First-principles data

* InP (F-43m) with C replacing 3.12% of the P atoms (6.1×10²⁰ cm⁻³), periodic impurity array (q = 0), undoped r2SCAN+rVV10 latt. params., w/o SOC: TASK on r2SCAN geometries (remark: the same calculation in HSE06 missed its lab check) Burstein–Moss shift ΔEBM (undoped host, rigid bands, same hole concentration) 0.329 eV, rigid-band m*_opt of the dopant-free host at matched hole concentration 0.497 m_e, unscreened plasma energy Ep for an equal density of holes in the frozen band structure of the undoped crystal 1.30 eV